Formula	Symmetry	Method	Calculated VBM–CBM gap [eV]
yttrium manganese gallium silicide (Y2Mn2Ga2Si)	C2/m	PBEsol+DMFT	0.00